r2SCAN+rVV10 gives InSnBSe5 in P1 a formation energy of -0.4 eV/atom. r2SCAN+rVV10 predicts that LaNbF7 in P21/c has a formation energy of -3.8 eV/atom. DFT-HSE06 predicts that TcTe2O6 in I4cm has a formation energy of -1.1 eV/atom. r2SCAN+U gives CuFeSc2O5 in P-6m2 a formation energy of -2.7 eV/atom. DFT-r2SCAN gives calcium carbonate in C2221 a formation energy of -2.1 eV/atom. Experimentally, CaCO3 (R-3c) has a formation enthalpy of -1207.6 kJ/mol (298 K). DFT-r2SCAN predicts that GdAlO2 in P21/m has a formation energy of -2.8 eV/atom. r2SCAN+rVV10 predicts that LaWO5 in P-1 has a formation energy of -2.8 eV/atom. r2SCAN+rVV10 gives InNbF8 in P21 a formation energy of -3.1 eV/atom. DFT-r2SCAN gives PdAgGa2 in P21 a formation energy of -0.3 eV/atom. DFT-HSE06 gives Ca2PtRhF8 in C2/m a formation energy of -2.7 eV/atom. DFT-r2SCAN gives BaFeSn in Cmcm a formation energy of -0.5 eV/atom. DFT-r2SCAN gives BaGe2O4 in Cmmm a formation energy of -1.8 eV/atom. r2SCAN+rVV10 predicts that LaBiZnO4 in P21 (no spin) has a formation energy of -2.1 eV/atom. DFT-r2SCAN gives calcium fluoride in P-62m a formation energy of -4.2 eV/atom. In experiments on CaF2 (fluorite, Fm-3m), the formation enthalpy is -1219.6 kJ/mol (298 K). r2SCAN+rVV10 gives Ca2C in P42/mnm a formation energy of 0.2 eV/atom. r2SCAN+rVV10 predicts that Cu2SnPS4F in P2 has a formation energy of -0.7 eV/atom. r2SCAN+U predicts that FeIn2Ga2O6N in P63mc has a formation energy of -1.7 eV/atom. DFT-r2SCAN gives MnScN2 in P-4b2 a formation energy of -1.4 eV/atom. r2SCAN+rVV10 gives AgInZrTe4 in Cm a formation energy of -0.6 eV/atom. revTPSS predicts that CaMgCu4 in F-43m has a formation energy of -0.1 eV/atom. DFT-r2SCAN predicts that ScNbFe3Al in R3m has a formation energy of -0.2 eV/atom. DFT-r2SCAN predicts that BaGa2GeTe5 in C2 has a formation energy of -0.5 eV/atom. DFT-r2SCAN gives ordered Zr2.5Ti0.5N in Pmma a formation energy of -1.0 eV/atom. DFT-r2SCAN predicts that CrSi3 in P21/m has a formation energy of -0.1 eV/atom. DFT-r2SCAN predicts that YCo3Ag3 in P4/nmm has a formation energy of -0.1 eV/atom. DFT-r2SCAN predicts that Co2Pd16Ge9 in Amm2 has a formation energy of -0.4 eV/atom. r2SCAN+rVV10 predicts that TeI2 in P42/mnm has a formation energy of 0.0 eV/atom. r2SCAN+rVV10 predicts that CsYSn4S10 in P-1 has a formation energy of -0.9 eV/atom. DFT-r2SCAN predicts that ZrTa5C2 in Pm has a formation energy of -0.5 eV/atom. r2SCAN+U gives Fe4Mo3O15 in P3 a formation energy of -1.7 eV/atom. r2SCAN+rVV10 gives BiSbSe3 in P21/m a formation energy of -0.4 eV/atom. r2SCAN+rVV10 gives ScAs3Se6 in P-1 a formation energy of -0.6 eV/atom.